First-principles data

Calculations on the aqueous conversion of [Ni(C4H4O6)(H2O)5] (octahedral, triplet, ligand bound by 1 carboxyl O, protonated at alcohol O ×2) to [Ni(C4H4O6)(H2O)3] (octahedral, triplet, ligand bound by 1 alcohol OH and 2 carboxyl O, protonated at alcohol O and coordinated alcohol O) (balanced by liquid water; ligand, in any protonation state: L-tartrate) with LC-ωPBE-D3(BJ)/SMD//B3LYP-D4 with no outer waters (remark: not checked against measurements) yield a standard Gibbs energy change at 25 °C of -16.8 kJ/mol. With LDA, we obtain for ZrO2 (Pca2₁) (biaxially strained (0%) (001) film, monodomain state, direction 1 the long axis and direction 3 the polar axis, with P measured from fluorite) (remark: not checked against measurements) an elastic constant C44 of 87 GPa, an elastic constant C55 of 94 GPa and an elastic constant C66 of 131 GPa. With LAK on r2SCAN geometries, we obtain for a Ga atom (neighbours O at 1.88, 1.93, 1.93, 1.97 and 2.10 Å; nearest metal In at 3.11 Å; 7.08 Å from the defect) at an O vacancy holding one H (charge 0; as H on metal; the missing O was bonded to 3 Ga; nearest metals Ga at 1.8 Å, Ga at 1.8 Å, Ga at 2.4 Å, Ga at 3.4 Å and Ga at 3.5 Å) in amorphous In-Ga oxide (In:Ga = 1:5) (remark: a learned potential made the glass; this form is never the stable one in HSE06) a net s spin on the atom (in its PAW sphere) of 0.001 electrons, a net p spin on the atom (in its PAW sphere) of 0.001 electrons and a net d spin on the atom (in its PAW sphere) of 0.001 electrons. Calculations on one Nb atom on free-standing monolayer h-BN with a 21.8° tilt boundary of pentagons and heptagons, with B-B bonds (where it lands from above) with r2SCAN+rVV10 yield a Bader charge of Nb of 0.45 e, a Hirshfeld moment of Nb of 3.91 μB, a net spin moment of 5 μB, a shortest Nb-N distance of 2.33 Å and a shortest Nb-B distance of 2.63 Å.